Q: What does r²SCAN+SOC give for a (110)-oriented TiMo₂ surface (I4/mmm) (8.8 Å slab)?
A: The surface energy per unit area is 2.6 J m-2.

Q: What does DFT (PBEsol) give for a (101̄0)-oriented In₂Ga₄As₃Sb₃ surface (P31m) (12.7 Å slab)?
A: The surface energy per unit area is 0.5 J m-2.

Q: What does r²SCAN+rVV10 give for a (010)-oriented BaCF surface (C2/m) (8.7 Å slab)?
A: The surface energy per unit area is 0.7 J m-2.

Q: What does r2SCAN meta-GGA give for a (110)-oriented Ga₇Al₃ surface (C2/m) (3.8 Å slab)?
A: The surface energy per unit area is 0.7 J m-2.